DFT results

Q: What does DD-RSH-CAM give for an Ag_{Ca} center in fluorite calcium fluoride (remark: this charge state isn't settled)?
A: The distance from the Ag atom to its nearest neighbour, F (charge -4) is 2.96 Å and the displacement of the Ag atom from the lattice site (charge -4) is 0.95 Å.